[PET-MAD-S 1.6 (machine-learned potential)] Hg3Se2Te [Imm2, orthorhombic]: shear modulus (Hill average) = 11.85 GPa, Young's modulus (Hill average) = 32.56 GPa, Poisson's ratio (Hill average) = 0.374, longitudinal speed of sound in a polycrystal = 2.751 km/s, transverse speed of sound in a polycrystal = 1.236 km/s, elastic Debye temperature = 131.2 K
[r²SCAN] MgLa2SiO6 [C2/m] (remark: without LO-TO splitting): highest zone-center phonon frequency = 772 cm-1
[LAK] AgPdSc [Fmm2, orthorhombic]: theoretical band gap = 0.00 eV
[r2SCAN+D3(BJ)-ATM] NbVO5 [P21/m]: formation energy = -2.61 eV/atom